Computed values

Q: What does r²SCAN+rVV10 give for TlAg₂GaTe₄ (I-4)?
A: The electric field gradient Vzz at Tl is -2.22 ×10²¹ V/m², the EFG asymmetry parameter η at the Tl site is 0.00, the electric field gradient Vzz at Ga is 0.36 ×10²¹ V/m², the EFG asymmetry parameter η at the Ga site is 0.00, the magnitude of the Ga quadrupole coupling constant is 1.50 MHz and the highest Ga NQR frequency is 0.752 MHz.

Task: estimate the r2SCAN result for YNiZnGe₂ (I-4m2).
Answer: electric field gradient Vzz at Y 1.04 ×10²¹ V/m², EFG asymmetry parameter η at the Y site 0.00, electric field gradient Vzz at Ni 0.44 ×10²¹ V/m², EFG asymmetry parameter η at the Ni site 0.00, magnitude of the Ni quadrupole coupling constant 1.72 MHz and highest Ni NQR frequency 0.858 MHz

Task: estimate the r2SCAN result for DyPtGe (Pnma).
Answer: electric field gradient Vzz at Ge 6.89 ×10²¹ V/m², EFG asymmetry parameter η at the Ge site 0.12, magnitude of the Ge quadrupole coupling constant 32.6 MHz and highest Ge NQR frequency 5.43 MHz

Task: estimate the r2SCAN result for Li₂SnF₆ (P-31m).
Answer: electric field gradient Vzz at Li -0.039 ×10²¹ V/m², EFG asymmetry parameter η at the Li site 0.00, magnitude of the Li quadrupole coupling constant 0.037 MHz, highest Li NQR frequency 0.019 MHz, electric field gradient Vzz at Sn -1.32 ×10²¹ V/m² and EFG asymmetry parameter η at the Sn site 0.00